{"formula": "elementary step cyclo[CCH2CH2CH(O)CHCH2CH2CH]* + O* -> cyclo[CCH(O)CH2CH2CCHCH2CH2]* + OH* on the Ru(0001) surface", "xc": "rev-vdW-DF2", "remark": "not checked against measurements", "reaction energy E_rxn, non-interacting separate adsorbates [eV]": 0.51}
{"formula": "ditantalum nitride (Ta2N)", "sg": "P-3m1, #164", "case": "S randomly substituted for N, 12.1 defects per 100 lattice sites, i.e. 36% of the N sublattice, static lattice, directionally averaged", "xc": "LDA + Kubo-Greenwood on PBEsol geometries", "remark": "not checked against measurements", "residual resistivity ρ_0 [μΩ-cm]": 68.1, "specific residual resistivity of the defects ρ_0/c [μΩ cm per % of sites]": 5.6}
{"formula": "second intermediate in the aqueous cleavage of the Si-N bond of SiCl(OH)2-NHSiH3 (a cluster model of nitride with leftover Cl) by acid hydrolysis with H3O⁺", "case": "3 further explicit waters, etchant at 1 mol/L, associative path; at this point: adduct", "xc": "ωB97M-V/SMD//B3LYP-D4", "bond order (Wiberg) of the Si–N linkage to the departing fragment": 0.45, "net atomic charge of the silicon centre from intrinsic atomic orbitals [e]": 1.75, "IAO charge on the leaving N [e]": -0.93}
{"formula": "the reaction acac* → CH3C(O)CC(CH3)O* + H* on Mo(110)", "case": "acac: acetylacetonate", "xc": "rev-vdW-DF2", "remark": "not checked against measurements", "reaction energy E_rxn, non-interacting separate adsorbates [eV]": -0.52}
{"formula": "polar o-phase (Pca21) HfO2 (010) film with 6 layers of metal ions and vacuum on both sides", "case": "c as the polar axis, biaxial strain of +3%, no adsorbates", "xc": "r²SCAN+rVV10", "remark": "not checked against measurements; it may have no barrier to the lower form; only metastable; the k-mesh can miss a band edge", "E_vac − E_VBM averaged over both surfaces [eV]": 7.45, "E_vac − E_CBM averaged over both faces [eV]": 3.29, "calculated band-gap energy (counting any surface states) [eV]": 4.2}
{"formula": "copper (Cu)", "sg": "Fm-3m, #225", "case": "(111) cleavage through a layer of substitutional Re on Cu sites, 4.52 Re atoms/nm² (1 per 4 primitive surface cells), charge-neutral supercell, cleaved between atomic layers 2.06 Å apart", "xc": "r2SCAN", "remark": "not checked against measurements", "relaxed cleavage energy (sum over both faces) [J/m²]": 3.43}
{"formula": "oxygen interstitial (O_i) in amorphous In-Ga oxide with In:Ga = 1:2", "case": "site of a peroxide dumbbell at defect charge 0, one O lying 1.95 Å from Ga and 2.36 Å from In, its partner 1.91 Å from Ga and 2.17 Å from In", "xc": "HSE06", "remark": "a learned potential made the glass; not checked against measurements, and a related check on crystals missed; the RPA puts such levels lower in energy; one site in one model; includes a lasting rearrangement of the glass", "transition level ε(2-/0) measured down from the CBM [eV]": 1.35}
{"formula": "bare Si(100), with buckled dimers (p(2×2))", "case": "band of the antisymmetric C-H stretch of CH3 bonded to Si (6 modes per cell) at the reacting site after the step SiMe3(NMe2) → SiMe3* + NMe2*, 1.2 nm² cell", "xc": "r²SCAN+rVV10", "remark": "not checked against measurements; this method's intensities are noisy on Si and Ge, and weak ones by twofold or more; the product may have lower forms", "out-of-plane IR intensity per cell [km/mol]": 12}
{"formula": "layer of adsorbed F atoms on Si/Ti-terminated C54 TiSi2(131) (lattice parameters a < b < c)", "case": "A = 1.11 nm²", "xc": "optB88-vdW//rev-vdW-DF2", "remark": "not checked against measurements; the surface itself rearranges; at best metastable in rev-vdW-DF2", "integral formation energy per adsorbate at 16.3 nm⁻², referred to gaseous F2 [eV]": -3.81}
{"formula": "surface reaction Mo(NH)(PF3)2(ads) → MoN(PF3)2(ads) + H(ads) on the Mo/N-terminated (001) plane of β-Mo2N", "xc": "optB88-vdW//rev-vdW-DF2", "remark": "this method puts whole depositions too far uphill", "reaction energy E_rxn, non-interacting separate adsorbates [eV]": 0.27}
{"formula": "decomposition CH2CHCH2* → CH2CCH2* + H* over MnP-structured RhSi (011), Si termination, axes b < a < c", "xc": "rev-vdW-DF2", "carbon-hydrogen distance in the activated complex (bond being broken) [Å]": 1.72, "transition-state imaginary-mode wavenumber with immobile slab atoms, sign dropped [cm^-1]": 986, "net charge on the adsorbate at the saddle point (Bader partitioning) [e]": -0.92, "change in forward activation energy on including zero-point energy [eV]": -0.19}
{"formula": "a-InGaZnO (In:Ga:Zn = 5:1:6)", "case": "O atom (neighbours Ga at 1.84 Å (which has 3 O), Zn at 2.07 Å (5 O), In at 2.21 Å (5 O), In at 2.56 Å (5 O); 2.49 Å from the defect) at an O vacancy holding one H (charge 0; as H on metal; the missing O was bonded to 3 In and 1 Ga; nearest metals In at 2.2 Å, Ga at 2.5 Å, In at 2.7 Å, In at 2.9 Å and Zn at 3.4 Å)", "xc": "LAK on r²SCAN geometries", "remark": "not checked against measurements; a learned potential made the glass; it may ionize in a larger cell; this form is never the stable one in HSE06", "¹⁷O isotropic hyperfine coupling constant [MHz]": -46.3, "¹⁷O hyperfine tensor eigenvalue closest to zero [MHz]": -35.5, "oxygen-17 principal hyperfine parameter A of intermediate magnitude [MHz]": -35.6, "principal ¹⁷O HFCC (largest in magnitude) [MHz]": -67.6}
{"formula": "CuAu-ordered GaAlAs2", "sg": "P-4m2", "case": "Bi on Ga's site, an ordered alloy", "xc": "DD-RSH-CAM", "highest thermodynamically stable charge state [e]": 2, "lowest stable charge state [e]": 0.00}
{"formula": "the gas-phase dissociation SiCl2(OtBu) → SiCl2 + OtBu", "xc": "PBE0-D3(BJ)//ωB97X-D3(BJ)", "remark": "not checked against measurements", "bond dissociation energy at 0 K [eV]": 3.13}
{"formula": "the gas-phase dissociation Hdmae⁺ → (CH3)2NCHCH2OH + H⁺", "case": "parent molecule: 2-dimethylaminoethanol", "xc": "ωB97M-V//ωB97X-D3(BJ)", "remark": "not checked against measurements", "dissociation energy D_0 [eV]": 9.71}
{"formula": "a-InGaZnO (In:Ga:Zn = 1:1:2)", "case": "36 Zn atoms, undefected host, quenched structure no. 1", "xc": "HSE06 on r²SCAN geometries", "remark": "such values missed their lab check; a learned potential made the glass", "site-averaged absolute value of C_Q for ⁶⁷Zn (all Zn sites) [MHz]": 23.6, "site-averaged magnitude of the ⁶⁷Zn NMR quadrupolar coupling C_Q (30 sites with 4 O in the first coordination shell) [MHz]": 22.2, "site-averaged magnitude of the ⁶⁷Zn NMR quadrupolar coupling C_Q (4 sites with 5 O in the first coordination shell) [MHz]": 20.4}
{"formula": "gaseous SbI2⁻", "case": "triplet, anion of: antimony diiodide", "xc": "PBE0-D3(BJ)//ωB97X-D3(BJ)", "remark": "a ground state's spin is unsure", "triplet-to-singlet electronic energy change [eV]": 0.08}
{"formula": "gaseous SiOFBr⁺", "case": "doublet, cation of: bromofluorooxosilicon", "xc": "ωB97X-D3(BJ)", "energy of zero-point vibrations [eV]": 0.203}
{"formula": "a-InGaZnO (In:Ga:Zn = 3:1:1)", "case": "O atom (bonded to 3 In and 1 Zn; 3.17 Å from the defect) at an O vacancy holding two H (charge 0; as two H on metals; the missing O was bonded to 1 In and 3 Zn; nearest metals Zn at 1.9 Å, Zn at 2.1 Å, In at 2.1 Å, Zn at 2.8 Å and Zn at 3.3 Å)", "xc": "LAK on r²SCAN geometries", "remark": "such values missed their lab check; a learned potential made the glass", "nuclear quadrupole coupling constant C_Q of ¹⁷O [MHz]": 2.45}
{"formula": "HfZrO4", "sg": "Pc", "case": "Cu on Hf's site, polar orthorhombic phase, Hf and Zr in alternate (001) planes, charge -2, spin 1/2, about C1 symmetry, nucleus: Hf with 7 O at 2.04 to 2.30 Å, 3.65 Å from the atom with the most spin", "xc": "PBEsol on HSE06 geometries", "remark": "hardly checked against measurements for such a metal; the isotropic part lacks core polarization", "isotropic component of the ¹⁷⁷Hf hyperfine tensor [MHz]": 4.50, "¹⁷⁷Hf anisotropic hyperfine parameter b (A∥ = a + 2b) [MHz]": 0.88}
{"formula": "one Na atom on free-standing monolayer 1H-MoS2 with three empty S columns about one ring", "xc": "HSE06+rVV10 on r²SCAN+rVV10 geometries", "remark": "not checked against measurements", "through-plane migration barrier across the sheet from the landing site [eV]": 3.73}
{"formula": "Sn on B's site beside a vacancy of N in free-standing monolayer h-BN", "xc": "r²SCAN+rVV10", "remark": "such values missed their lab check", "transition level ε(0/1+) measured from the VBM [eV]": -0.07, "vacuum-referenced (+1/0) charge transition level [eV]": -6.11, "transition level ε(1-/0) measured from the VBM [eV]": 4.05, "vacuum-referenced (0/-1) charge transition level [eV]": -1.99}
{"formula": "an isolated pair of neutral Zn and Xe atoms", "case": "lowest electronic state found, relative to the separate atoms", "xc": "scalar-relativistic PBE0", "remark": "not checked against measurements", "pair potential V(r) at r = 0.3 Å [eV]": 9705.1, "pair potential V(r) at r = 0.35 Å [eV]": 6538.7, "pair potential V(r) at r = 0.4 Å [eV]": 4605.8, "pair potential V(r) at r = 0.45 Å [eV]": 3247.5, "pair potential V(r) at r = 0.5 Å [eV]": 2327.3, "pair potential V(r) at r = 0.6 Å [eV]": 1291.7}
{"formula": "ligand substitution in water (C3H2O4²⁻ + [In(H2O)6]³⁺ ⇌ [In(C3H2O4)(H2O)4]⁺ + 2 H2O)", "case": "ligand, in any protonation state: malonate", "xc": "ωB97M-V/SMD//B3LYP-D4 with 12 explicit outer waters", "remark": "this method missed its lab check; the method's mean absolute error on like measurements is 1.8 log units", "log10 of the association constant at 25 °C": 8.6, "standard Gibbs free energy change for the reaction at 25 °C [kJ/mol]": -48.8}